According to HSE06@PBE, the (11-20) surface of Zn2STe (P3m1) (8.1 Å film) has an ionization potential (IP) of 5.98 eV.
At the DFT-PBE level, the (11-20) surface of CuAlTe2 (R-3m) (4.0 Å film) shows an ionization potential (IP) of 5.29 eV.
At the DFT (r2SCAN) level, the (11-20) surface plane of Si3GeSn2 (P3m1) (H-capped slab of thickness 6.1 Å) shows an ionization potential (IP) of 4.92 eV.
At the PBE+D3(BJ) level, the (10-10) surface plane of Ge3Si (P6_3mc) (H-capped slab of thickness 6.8 Å) shows an ionization potential (IP) of 4.53 eV.
At the hybrid DFT (HSE06) level, a two-dimensional structure of GaIn3S4 (remark: doubtful) shows an ionization potential (IP) of 6.95 eV.
According to PBE+D3(BJ), a two-dimensional structure of BiSbN2F2 (C2/c) (1-layer slab) has an ionization potential (IP) of 6.38 eV.
According to DFT-PBE, the (11-20) surface of CdInAlO4 (R3m) (5.0 Å film) has an ionization potential (IP) of 5.59 eV.
At the SCAN level, the (010) surface plane of InSc3N4 (P2_1/m) (8.1 Å thick layer) shows an ionization potential (IP) of 3.92 eV.
According to rev-vdW-DF2, a two-dimensional structure of WSeTe (P-3m1) (1-layer slab) (remark: doubtful) has an ionization potential (IP) of 5.34 eV.
According to DFT (LDA), a sheet of α-SnO (P4/nmm) (4 layers) has an ionization potential (IP) of 4.27 eV. Measurements on SnO (P4/nmm) find an ionisation energy of 4.65 eV (film, p-type, measured in air, photoelectron spectroscopy in air).
At the HSE06@PBE level, the (001) surface plane of LiRbF2 (C2/c) (7.7 Å thick layer) shows an ionization potential (IP) of 7.83 eV.
At the DFT-PBEsol level, the (010) surface plane of AlAuAsBr (Cc) (22.8 Å thick layer) shows an ionization potential (IP) of 5.20 eV.
At the DFT-PBEsol level, a two-dimensional structure of PtSSe (remark: doubtful) shows an ionization potential (IP) of 5.56 eV.
According to LDA+U, a two-dimensional structure of CrOCl (Pmmn) (2-layer) has an ionization potential (IP) of 6.48 eV.
According to DFT (LDA), the (110) surface plane of InSb-I (9.3 Å thick layer) has an ionization potential (IP) of 4.64 eV. In experiments on it, the ionisation energy is 4.77 eV (single crystal, (110) face, 300 K, p-type, 5e14 cm-3, photoelectric emission).
According to DFT-PBEsol, the (001) surface of alpha-Sn (Fd-3m) (11.4 Å film, hydrogen-capped) has an ionization potential (IP) of 4.75 eV.
At the DFT-PBEsol level, the (11-20) surface plane of Pb2SSe (P3m1) (5.0 Å thick layer) shows an ionization potential (IP) of 4.54 eV.
According to DFT-PBE, the (0001) surface plane of CO2 (P3_121) (7.7 Å thick layer) has an ionization potential (IP) of 9.32 eV.
According to HSE06@PBE, the (001) surface plane of c-Si (H-capped slab of thickness 16.3 Å) has an ionization potential (IP) of 5.19 eV.
According to DFT-PBE, the (110) surface of Sc3Y2N5 (I4/mmm) (7.1 Å film) has an ionization potential (IP) of 3.22 eV.
According to DFT-PBE, a two-dimensional structure of Ga8Se5S3 (remark: doubtful) has an ionization potential (IP) of 5.95 eV.
According to HSE06+D3(BJ), a sheet of Sn2GeSe6 (C2/m) (1 layer) has an ionization potential (IP) of 6.34 eV.
At the PBE0@PBE level, a two-dimensional structure of In2SeS (Cm) (2-layer) (remark: doubtful) shows an ionization potential (IP) of 6.52 eV.
At the optB86b-vdW level, the (11-20) surface plane of AlGa2N3 (P3m1) (9.5 Å thick layer) shows an ionization potential (IP) of 5.90 eV.
At the DFT (LDA) level, a sheet of Hf4ZrS10 (C2/m) (1 layer) shows an ionization potential (IP) of 6.41 eV.
At the DFT-PBEsol level, the (100) surface plane of TiHfO4 (C2/m) (5.0 Å thick layer) shows an ionization potential (IP) of 5.97 eV.
At the DFT-PBEsol level, the (100) surface plane of ferroelectric orthorhombic HfO2 (10.5 Å thick layer) shows an ionization potential (IP) of 7.08 eV.
According to PBEsol+D3(BJ), the (001) surface plane of B1 CsCl (13.8 Å thick layer) has an ionization potential (IP) of 5.78 eV. In experiments on CsCl (Pm-3m), the ionisation energy is 7.71 eV (photoelectric threshold).
According to hybrid DFT (HSE06), the (11-20) surface of GaAl2P3 (P3m1) (9.7 Å film) has an ionization potential (IP) of 6.09 eV.
According to r2SCAN+D3(BJ), a two-dimensional structure of Si3As2P has an ionization potential (IP) of 5.62 eV.
According to rev-vdW-DF2, a two-dimensional structure of Sb3GaSeS3Te2 (Cm) (2-layer) (remark: doubtful) has an ionization potential (IP) of 5.82 eV.
At the DFT-PBE level, the (001) surface of SnF2 (P41212) (10.6 Å film) shows an ionization potential (IP) of 5.62 eV.